Calculated properties

rhombohedral AgZnF3 (R-3c, rhombohedral) was studied in r²SCAN, where its mean Bader charge (Ag) equals 0.80 e, its mean Bader charge (Zn) equals 1.52 e and its mean Bader charge (F) equals -0.77 e.
Ca4La (R-3m) was studied in r²SCAN, where its bulk modulus equals 19 GPa.
Within r2SCAN+rVV10, cubic Rb2TaBr6 (Fm-3m, cubic) is found to have a shear modulus of 5.7 GPa, a Young's modulus of 15.3 GPa, a Poisson ratio of 0.36, a density of 4.80 g/cm³, a hydrostatic bulk modulus of 17.7 GPa and a universal anisotropy index of 7.4.
CaY2Te4 (Cmcm) was studied in r2SCAN+rVV10, where its energy above hull equals 37 meV/atom, its cohesive energy equals 4.70 eV/atom, its density equals 5.23 g/cm³ and its formation energy with spin-orbit coupling equals -1.708 eV/atom.
Within r2SCAN+SOC, triclinic C2H9N4O4PS (P-1, triclinic) is found to have a valence spin splitting of 0.00 meV, a valence spin splitting coefficient α of 0.00 eV Å, a conduction spin splitting of 0.00 meV and a conduction spin splitting coefficient α of 0.00 eV Å.
monoclinic ScZr5Ir6 (C2/m, monoclinic) was studied in r²SCAN, where its volume equals 17.6 Å³/atom.
Within HSE, orthorhombic Sc2TiO5 (Cmc2_1, orthorhombic) is found to have a computed least direct gap of 5.03 eV and a computed band gap with spin-orbit coupling of 4.98 eV.
monoclinic CuIrTe4 (C2/m, monoclinic) was studied in r2SCAN+rVV10, where its colour CIELAB (L*) equals 80, its colour CIELAB (a*) equals 2, its colour CIELAB (b*) equals 2 and its colour CIELAB (C*) equals 3.
Within r²SCAN, monoclinic Ca2HfTiN4 (P2/m, monoclinic) is found to have a nearest neighbours (Ti–N) of 2.15 Å, a nearest neighbours (Hf–N) of 2.20 Å and a nearest neighbours (Ca–N) of 2.42 Å.
Within r²SCAN, trigonal Ag4In2Ga (P3m1, trigonal) is found to have a mean Bader charge (Ag) of -0.14 e, a mean Bader charge (In) of 0.18 e and a mean Bader charge (Ga) of 0.20 e.
Within r²SCAN, orthorhombic SrP6N12H4 (Fmm2, orthorhombic) is found to have a hole mass (along a) of 3.5 m_e, a hole mass (along b) of 4.8 m_e and a hole mass (along c) of 6.7 m_e.
Within r2SCAN+rVV10, C10H12N2O5 (P21) is found to have a hole mass (along b) of 2.5 m_e, a hole mass (at 4° from a) of 5.1 m_e and a hole mass (at 4° from the normal to the ab plane) of 25 m_e.